Task: estimate the r²SCAN+rVV10 result for a full inhibitor layer of aniline (bound by aniline + OH* → C6H6N* + H2O) on non-crystalline TiO2 with 4.1 surface OH groups per square nanometer (inhibitor coverage 2.7 nm⁻² (molecules), 1.46 nm² cell) (remark: one patch of a glass that a learned potential made; the full layer is unfavourable at 200 °C and 100 Pa).
Answer: mean length of the N-Ti bonds to the surface 2.01 Å, mean Bader charge of a molecule's largest adsorbed fragment -0.46 e and change in the cell's dipole moment from the uninhibited surface (positive if its positive end points outward) 0.49 e Å